DFT results

Within DFT-r2SCAN, an N dangling bond (two Si back-bonds) carrying added H in the interface region of Si3N4 on polar Al0.25Ga0.75N (3.3 Å deep in a-Si3N4 beyond interface no. 1 (metal-polar Al0.25Ga0.75N(0001))) (remark: one site in one model; the defect moves or rebonds away from this site; a lower structure may be missing; not checked against measurements) is found to have a hydrogen binding energy referenced to the isolated atom (Fermi energy at the center of the Al0.25Ga0.75N bandgap, positive if favorable) of 3.71 eV and an E_bind(H) (isolated-atom reference, exothermic positive, EF = E_CBM of Al0.25Ga0.75N) of 2.26 eV.
Al on Si's site next to interstitial H in ZrSiO4 (I41/amd) (charge +1, spin 1/2, about C1 symmetry, nucleus: H with 1 O at 0.98 Å and 1 Zr at 2.53 Å, part of the defect, 2.53 Å from the atom with the most spin) was studied in PBEsol on HSE06 geometries, where its isotropic component of the ¹H hyperfine tensor equals 0.87 MHz, its T(¹H) (A∥ = A_iso + 2T) equals 2.00 MHz and its net unpaired spin inside the atomic Voronoi polyhedron equals 0.001 electrons.
the reaction Ti(N(CH3)2)2Cl2* → Ti(N(CH3)2)Cl2* + N(CH3)2* on Al-terminated γ-TiAl(110) precovered with 3.7 CH3CH(CH2)CH3 per nm² (simulation cell of 1.37 nm² in the surface plane) was studied in optB88-vdW//rev-vdW-DF2 (remark: the same calculation in rev-vdW-DF2 missed its lab check on clean surfaces' barriers; the surface itself rearranges; the layer rearranges into a higher form than its reference, and a lower one may exist; may include a further rebuilding of the surface; it binds differently on the clean surface), where its transition-state destabilisation relative to the clean surface, both energies referenced to the gas (positive = less stable) equals 3.01 eV.
Within DD-r²SCAN, Os on Ge's site in rutile GeO2 (P42/mnm) (net spin 0 μB at charge +2 and 1 μB at charge +1) (remark: a lower electronic state was found) is found to have a generalized coordinate change ΔQ, charge states +2/+1 of 0.94 amu^½ Å and a maximum displacement of any atom between the q = +2 and q = +1 geometries of 0.06 angstrom.
Within RPBE on rescaled r²SCAN geometries, a freestanding [001]-oriented nanowire, 0.77 nm in diameter, of Al3Hf (I4/mmm, #139) (D0₂₂ phase, 24 atoms per 1D unit cell, Al18Hf6) (remark: partly reconstructed from the ideal cut; functionals differ widely on its moments; its moments gain little, and may vanish with more k-points) is found to have a Fermi-level DOS per atom of 0.815 states/(eV atom).
Within DFT-r2SCAN, an O atom (bonded to 4 In; 3.30 Å from the defect) at an O vacancy (charge +2; the missing O was bonded to 3 In and 2 Zn; nearest metals In at 2.3 Å, Zn at 2.5 Å, In at 2.5 Å, Zn at 2.5 Å and In at 2.6 Å) in a-InGaZnO (In:Ga:Zn = 4:1:1) (remark: not checked against measurements; a learned potential made the glass; includes a lasting rearrangement of the glass; without the cell's charged background, about 0.2 eV higher per unit of positive charge; with the core hole its sign may differ) is found to have an initial-state O 1s binding energy relative to the average for oxygen in the defect-free film of -0.25 eV and an O 1s binding energy shift in the initial-state approximation, relative to the same atom without the defect of -0.08 eV.
Within DD-RSH-CAM, a Sc-for-Be substitution (ScBe) in wurtzite beryllium monoxide (P63mc, #186) (remark: less sure for a partly filled d or f shell; an unsure finite-size correction; the host's gap may be too wide; this method missed its lab check) is found to have a charge-state transition level (3-/5-) referenced to the VBM of 10.86 eV and a charge-state transition level (3-/5-) under the CBM of 0.80 eV.
the hydrolysis of the Si–H bond of the silicon cluster model SiH(SiH3)(OH)-H in water (pure water, 3 explicit water molecules added, via the associative pathway) was studied in ωB97M-V/C-PCM//B3LYP-D4 (remark: this method missed its lab check), where its activation free energy at 25 °C (largest rise from the reactants or any earlier minimum) equals 107.9 kJ mol⁻¹ and its log10 of the Eyring rate constant per bond (s⁻¹) in pure water at 25 °C equals -6.1.
Within PBEsol on HSE06 geometries, an Al-for-Hf substitution complexed with a vacant O site (AlHf–VO) in hafnium(IV) oxide (Pca21, #29) (charge +2, spin 1/2, on the O site with 4 Hf at a mean 2.18 Å, about C1 symmetry, nucleus: O with 1 Al at 1.93 Å and 2 Hf at 2.32 to 2.50 Å, with the most spin) (remark: the electron may be partly the host's own) is found to have a ¹⁷O isotropic hyperfine coupling constant of -26.2 MHz, an A_dip(¹⁷O) (A∥ = A_iso + 2A_dip) of -87.6 MHz, a ¹⁷O quadrupole coupling constant of -8.58 MHz and a net unpaired spin inside the atomic Voronoi polyhedron of 0.581 electrons.
A substitutional Bi impurity complexed with a Si self-interstitial (Bi_Si–Si_i) in c-elemental silicon (total spin moment of 1 μB in the +2 charge state and 0 μB in the +1 charge state, with a metastable structure in the +2 charge state) was studied in DD-r²SCAN (remark: one charge is never the lowest (negative U); the pair isn't bound at some charges; one vibration describes it poorly; such values missed their lab check), where its Huang–Rhys factor in charge state +2, starting from the geometry of charge state +1 equals 16, its effective vibrational quantum ħΩ at charge +2 along the generalized coordinate Q between charge states +2 and +1 equals 34 meV, its Huang–Rhys factor in charge state +1, starting from the geometry of charge state +2 equals 9.2 and its effective vibrational quantum ħΩ at charge +1 along the generalized coordinate Q between charge states +2 and +1 equals 25 meV.
H_i in a-In-Si-O (In:Si = 14:1) (structure 2, 152 atoms per cell, EF = EC, μ = ½E(H2)) was studied in HISS (remark: a learned potential made the glass; not checked against measurements), where its formation energy at the most stable site in charge state +1 equals -1.08 eV and its formation energy of the charge -1 defect at its most stable site, with only hydrides counted in the -1 state equals 0.84 eV.
A N-for-O substitution (NO) in α-aluminum(III) oxide (R-3c, #167) (total spin moment of 1 μB in the +4 charge state and 0 μB in the +3 charge state) was studied in DD-r²SCAN (remark: it has rearranged away from the named sites; the same atoms are lower as another defect; an unsure charge correction), where its charge-state transition level (4+/3+) referenced to the VBM equals 1.28 eV and its charge-state transition level (4+/3+) under the CBM equals 8.87 eV.